HSE12s predicts that the (110) surface of intermetallic Ta2NbRu2Cu in P4mm, #99 (8.5-Å-thick slab) has a work function φ of 4.43 eV.
optB88-vdW gives the (10-10) surface of hafnium iridium aluminum silicide Hf3IrAl3Si2 in P-62m, #189 (17.0-Å-thick slab) a work function φ of 3.83 eV.
vdW-DF3-opt1 gives As substituting for S in a sheet of HfSn2S2Se4 (1 out of 6) (remark: doubtful) a work function φ of 6.17 eV.
hybrid DFT (HSE06) gives the (100) surface of intermetallic Mg2Pd2In3 in C2/m, #12 (9.1-Å-thick slab) a work function φ of 3.92 eV.
MS0 predicts that the (10-10) surface of intermetallic Nb2IrAl3 in P63/mmc, #194 (13.4-Å-thick slab) has a work function φ of 3.89 eV.
hybrid DFT (HSE06) gives vanadium substituting for Sn in a sheet of hafnium tin platinum selenide HfSnPtSe6 (1 out of 4) (remark: doubtful) a work function φ of 6.22 eV.
r2SCAN+SOC gives the (10-10) surface of intermetallic AgIn in P6/mmm, #191 (18.1-Å-thick slab) a work function φ of 4.06 eV.
DFT (r2SCAN) predicts that the (11-20) surface of manganese selenide MnSe in P63/mmc, #194 (5.6-Å-thick slab) (remark: not the ground state) has a work function φ of 4.78 eV.
DFT (LDA) gives the (100) surface of strontium iridium cobalt boride SrIrCoB2 in I-4m2, #119 (3.7-Å-thick slab) (remark: doubtful) a work function φ of 4.92 eV.
rVV10 gives the (110) surface of RhAg8 in I4/mmm (12.0 Å film) a work function φ of 4.61 eV.
SCAN+rVV10 gives the (100) surface of TiCoPtGa in I-4m2 (9.6 Å film) a work function φ of 4.47 eV.
DFT (r2SCAN) gives the (010) surface of La3Pt3Ge in P-1 (10.9 Å film) a work function φ of 2.56 eV.